Computed values

Ge1 Se4 Sr2 (Ama2), Li at the Sr position (Li_Sr), 4b position, fractional coordinates 0.25, 0.19, 0.45 by r2SCAN+rVV10 with HSE06 band edges (remark: further charges may be stable) -> spectral width of the emission at T = 300 K (e⁻ capture, initial q = 0) 0.40 eV
Cu2ZnSiS4 (Pc), N on S's site, site 2a at 0.16 0.17 0.5 by r2SCAN with HSE06 band edges (remark: further charges may be stable) -> spectral width of the emission at T = 300 K (e⁻ capture, initial q = 0) 0.25 eV
ZrTiO4 (zirconium titanate) (P2/c), Cl at the O position (Cl_O), at (x, y, z) = (0.24, 0.08, 0.59), Wyckoff 4g by r2SCAN with HSE06 band edges (remark: further charges may be stable) -> photoluminescence linewidth at 300 K for recombination of a valence-band hole with the defect in charge state 0 0.59 eV
zinc blende silicon carbide, Ru at the Si position (Ru_Si) by r2SCAN with HSE06 band edges -> spectral width of the emission at T = 300 K (e⁻ capture, initial q = +1) 0.35 eV